Computed values

Cd1 Mg1 S4 Zn2 in Cm, #8 | HSEsol | calculated VBM–CBM gap: 3.01 eV
Ba1 Ge1 Li2 S2 Se2 in Fmm2, #42 | HSE06 | calculated VBM–CBM gap: 2.79 eV
Ca1 Cs2 I4 in I4/mmm, #139, -0.8% biaxial strain parallel to (001) | HSE06 | calculated VBM–CBM gap: 4.82 eV
Ba2LuAgO4 in P4/mmm | PBEsol | calculated VBM–CBM gap: 1.46 eV